Calculations on a Hf atom (in C6H16HfN2; bonded to 2 N, and to 3 O of the surface) of the adsorbed product of the step O-H* + O-Hf(NEtMe)3* → (O)2Hf(NEtMe)2* + HNEtMe (earlier: Hf(NEtMe)4 binds at O-H and loses NEtMe as HNEtMe) on hydroxylated monoclinic HfO2(-111), with 2.3 terminal OH and 2.3 bridging OH per nm² (coverage 0.76 per nm²) with PBEsol ΔSCF on r²SCAN+rVV10 geometries (remark: not checked against measurements; the product may have lower forms; less sure for a transition metal in a compound) yield a Hf 4f7/2 binding energy shift relative to Hf bonded to 4 N in gas-phase Hf(NEtMe)4 of 0.40 eV.